## N on Si's site near the interface of SiO2 on Si(001) (model 3), 3.9 Å into the Si from interface 1
TASK results
remark: one site in one model; shallow levels aren't counted
stable charge state q for EF = EV (Si): 0.00 e
defect charge state with the Fermi level at the Si conduction band edge: -1 e